First-principles data

compound	space group	case	method	remark	result
ordered Mg<sub>0.5</sub>Zn<sub>0.5</sub>O	R-3m	(11-20) face, 4.5 Å film	HSE06@PBE	-	ionization potential (IP) 5.7 eV
γ-GaSe	R3m	sheet, 1 layer	r2SCAN+D3(BJ)	doubtful: it includes the strain energy of another functional's geometry	E<sub>f</sub> -0.6 eV/atom